First-principles data

Q: What does SevenNet-l3i5 (machine-learned potential) give for NbTaCN in #2?
A: The average volume per atom is 11 Å³ per atom.

Q: What does SevenNet-l3i5 (machine-learned potential) give for the Sc-Ag-Cd compound ScAgCd₂ in #225?
A: The compression modulus is 69 GPa.